r2SCAN gives Ti4GaC2 [Cmcm, No. 63] a crystal density of 5.21 g cm⁻³, an E_compound − E_competing phases of 36 meV atom⁻¹, a cohesive energy of 6.06 eV atom⁻¹ and an electronic density of states at the Fermi level N(E_F) of 0.50 per eV per atom.

r2SCAN gives ThHg2Sn [P4/mmm] an E_f of -0.4 eV atom⁻¹.

diffusion Monte Carlo on cohesion (with LDA's fixed nodes, against r2SCAN+rVV10) predicts that BaSc2(SeO3)4 [P-1] has a cohesive energy correction ΔE_coh from diffusion quantum Monte Carlo of -0.28 eV atom⁻¹.

diffusion Monte Carlo on cohesion (with LDA's fixed nodes, against r2SCAN) predicts that Sr2BN2F [Pnma, No. 62] has a cohesive energy correction ΔE_coh from diffusion quantum Monte Carlo of -0.08 eV atom⁻¹.